oxygen vacancy (V_O) close to the interface between amorphous HfO₂ and amorphous InGa₃Zn₂O₈, interface 2, depth 1.7 Å into a-InGa₃Zn₂O₈, CN(Ga) = 2, CN(In) = 1, CN(Zn) = 1; hybrid DFT (HSE06) (remark: one site in one model; shallow levels aren't counted; a nearby site is lower; a lower state of another sort isn't counted; a lower structure may be missing); stable charge q between the valence and conduction band edges of a-InGa₃Zn₂O₈: 2 e